Calculations on cubic germanium nitride [I-43d] with LDA yield a calculated band gap of 2.06 eV.